Simulation summary

monoclinic arsenic(III) telluride, Nb substitutional on As, on the 4i site with 6 Te neighbours at a mean 2.87 Å | r2SCAN+rVV10 with HSE06 band edges (remark: a further charge may be stable; this method missed its lab check) | highest stable charge: 2 e
hydroxylated (-111) face of monoclinic-phase HfO₂ with singly coordinated OH at 2.3 nm⁻² and bridging OH at 2.3 nm⁻², band of the Hf-O stretch of OH bonded to Al and Hf (one mode per cell) at the reacting site after the step O-H* + AlMe3 → O-AlMe2* + CH4, 1.3 nm² cell | rev-vdW-DF2 (remark: not checked against measurements; the product may have lower forms; less sure, as it couples to atoms that were held) | infrared intensity (per cell, field normal to the surface): 12 km/mol
amorphous SiO₂ surface with F at an areal density of 4.1 atoms/nm², surface Si atom (bonded to 3 O, and to C of the adsorbate; 3.3 Å below the adsorbate-free surface's top heavy atom) beside reacted CF2 (inserted into a surface Si-O bond), coverage 0.69 per nm² | r2SCAN ΔSCF on r2SCAN+rVV10 geometries (remark: its lab check passed, but had no case like this; one small patch, and a learned potential made the glass; the surface is metastable, as it has a lower form; other products may be lower) | core-level Si 2p3/2 binding energy (from the vacuum level of the adsorbate-free surface, calibrated to one measured line): 108.94 eV | core-level Si 2p3/2 binding-energy shift (relative to the substrate's own line): -0.56 eV | initial-state part of the Si 2p3/2 shift (relative to the substrate's own line): -0.37 eV | final-state (screening) part of the Si 2p3/2 shift (relative to the substrate's own line): -0.19 eV
Zn-Si co-doped wurtzite GaN with 16.7% Zn and 16.7% Si on the cation sites, (0001) film at 0% biaxial strain, one quasi-random Ga32Zn8Si8N48 cell, lowest unconstrained path found for polarization reversal in 48 formula units | HSE06 on r2SCAN+rVV10 geometries | calculated band gap (at the transition state): 2.70 eV
adsorbate-free (100) surface of Si₀.₅Ge₀.₅ with p(2×2)-ordered tilted dimers, C atom (bonded to 3 H and N; one of 8 alike) of intact adsorbed Hf(NMe2)4, coverage 0.82 per nm² | r2SCAN+rVV10 (remark: one random arrangement of the alloy; a bond of the surface opens) | shortest bond length C-H: 1.09 Å | longest bond length C-H: 1.10 Å | bond length C-N: 1.46 Å | height above the adsorbate-free surface's top heavy atom: 4.4 Å
amorphous phase of In-Ga-Zn-O with 1:1:4 cation stoichiometry, Zn atom (bonded to 4 O at 1.94 to 2.02 Å) (the lower in coupling of 2 such), defect-free, quenched sample 6 | HSE06 on r2SCAN geometries (remark: such values missed their lab check; a learned potential made the glass; the sign means little, as η is near 1) | quadrupole coupling C_Q of ⁶⁷Zn: -12.3 MHz
Ru(0001), with a full layer of H in fcc hollows, C atom (in C9H24NO3Si, which has no bond to the surface; bonded to 2 H, O and C; 4.1 Å above the adsorbate-free surface's top heavy atom; one of 2 alike) of reacted (3-aminopropyl)triethoxysilane (turned into C9H24NO3Si (with H from the slab, with no bond to the surface)), coverage 0.63 per nm² | r2SCAN ΔSCF on r2SCAN+rVV10 geometries (remark: not checked against measurements; other products may be lower; the hole is probably overscreened in this small cell) | core-level C 1s binding-energy shift (relative to C bonded to 2 H, O and C in gaseous APTES, after adding the adsorbate-free surface's work function): 0.33 eV
fluorinated MgO(111), with 13.1 F per nm², reaction Mg* + 2 F* + CH4(g) → Mg vacancy + MgF(CH3)(g) + HF(g) at a top Mg atom (originally bonded to 3 O and 3 F), 1.22 nm² cell | ωB97M-V//r2SCAN+rVV10 (remark: r2SCAN+rVV10 missed its lab check on which materials etch) | overall reaction energy per atom removed: 8.92 eV
the gas-phase protolysis TaF5 + CH3C(O)OH → Ta(CH3C(O)O)F4 + HF | ωB97M-V//ωB97X-D3(BJ) | Eckart tunneling factor at the highest transition state (100 °C): 1 | Eckart tunneling factor at the highest transition state (200 °C): 1 | Eckart tunneling factor at the highest transition state (300 °C): 1 | Eckart tunneling factor at the highest transition state (400 °C): 1
Al(CH₃)₂Cl adsorbed on the CH₂CHCH₂-precovered (3.0 nm⁻²), Al/Rh-terminated RhAl(110) surface, 1.01 nm² cell | rev-vdW-DF2 (remark: this method missed its lab check on clean surfaces) | adsorption energy (negative if bound): -1.47 eV | change in adsorption energy from the clean surface (positive if weaker): 0.15 eV
monoclinic indium gallium zinc oxide in P2/m, No. 10, Hf substitutional on In complexed with a missing In atom, Ga and Zn ordered in rows, charge -1, spin 1/2, on the In site with 6 O at a mean 2.19 Å and the In site with 6 O at a mean 2.19 Å, about C1 symmetry, nucleus: In with 6 O at 2.11 to 2.26 Å, 3.99 Å from the atom with the most spin | DFT-HSE06 (remark: the isotropic part lacks core polarization) | principal ¹¹⁵In hyperfine value (smallest in size): -2.74 MHz | principal ¹¹⁵In hyperfine value (middle in size): -3.44 MHz | principal ¹¹⁵In hyperfine value (largest in size): -3.49 MHz
amorphous phase of In-Ga-Zn-O with 1:1:2 cation stoichiometry, Ga atom (with a share of the trapped electrons; neighbours O at 1.87, 1.93 and 1.93 Å; nearest metal Zn at 2.58 Å; 1.62 Å from the defect) at an O vacancy (charge 0; the missing O was bonded to 1 Ga and 2 Zn; nearest metals Zn at 1.6 Å, Ga at 1.6 Å, Zn at 2.1 Å, Zn at 3.3 Å and Ga at 3.3 Å) | DFT-r2SCAN (remark: a learned potential made the glass; includes a lasting rearrangement of the glass) | gain of s electrons in the atom's sphere (relative to the same atom without the defect): 0.10
amorphous oxide of Ga and Zn in the atomic ratio 5:1, O atom (of a hydroxyl; neighbours Ga at 1.91 Å (which has 5 O), Ga at 1.95 Å (3 O); H at 1.007 Å; 1.01 Å from the defect) at interstitial H (charge -1; as a hydroxyl; nearest metals Ga at 2.4 Å, Ga at 2.5 Å, Ga at 2.6 Å, Ga at 2.6 Å and Ga at 2.9 Å) | HSE06 on r2SCAN geometries (remark: such values missed their lab check; a learned potential made the glass; metals trap two of the electrons; includes a lasting rearrangement of the glass) | quadrupole coupling C_Q of ¹⁷O: 6.95 MHz | field-gradient asymmetry η: 0.25
hydrogenated amorphous silicon, with 10% H (modelled as H12Si108), reaction Si-H + CH3OH → Si-OCH3 + H2 of one molecule with one Si-H bond, at one 1.49 Å bond picked for a low product, with the attacked Si bonded to 1 H and 3 Si, and the leaving H to 1 Si | rev-vdW-DF2 on r2SCAN+rVV10 geometries (remark: barely checked against measurements; a learned potential made the glass; probably about 0.2 eV too low, to judge by coupled cluster on molecules) | activation barrier (from the molecule's lowest state beside the bond): 1.26 eV
monoclinic zirconium oxide, Ga substitutional on Zr complexed with a Ta substitutional on Zr, charge +1, spin 1/2, about C1 symmetry, nucleus: Ta with 7 O at 1.95 to 2.26 Å, part of the defect, 4.1 Å from the atom with the most spin | DD-PBE0 on HSE06 geometries (remark: transition-metal guests' couplings missed their lab check; a lower, rearranged state exists; the isotropic part lacks core polarization) | axial ¹⁸¹Ta hyperfine coupling b (A∥ = a + 2b): 0.26 MHz
the gas-phase protolysis MoHCp(CO)3 + HI → MoCpI(CO)3 + H2 | r2SCAN-D4//ωB97X-D3(BJ) (remark: the same calculation in ωB97M-V missed its lab check on transition metals' reaction enthalpies) | reaction enthalpy at 298 K: -59.8 kJ/mol